Calculated properties

fluorine-modified silicon (100) (starting surface: clean, p(2×2) asymmetric dimers, amount added: 1.7 atoms/nm²), recoil ejection of F from the surface, outermost F atom with 1 F-Si bond to the surface, 6.785 eV recoil along the outward surface normal, 1.18 nm² cell, 0 K, single trajectory by r2SCAN molecular dynamics → height of the F atom above its initial position at 6.78 fs 0.53 angstrom, height of the F atom above its initial position at 14.93 fs 1.06 angstrom, height of the F atom above its initial position at 23.28 fs 1.50 angstrom, height of the F atom above its initial position at 35.69 fs 2.02 angstrom, height of the F atom above its initial position at 50.7 fs 2.54 angstrom, height of the F atom above its initial position at 67.66 fs 3.06 angstrom
fluorinated monoclinic ZrO2(001), with 7.5 bridging F per nm², recoil ejection of F from the surface, outermost F atom with 2 F-Zr bonds to the surface, 8.43 eV recoil along the outward surface normal, 1.07 nm² cell, 0 K, single trajectory by r2SCAN molecular dynamics (remark: the fragment may still share charge with the slab where its flight was stopped) → height of the F atom above its initial position at 56.61 fs 3.56 angstrom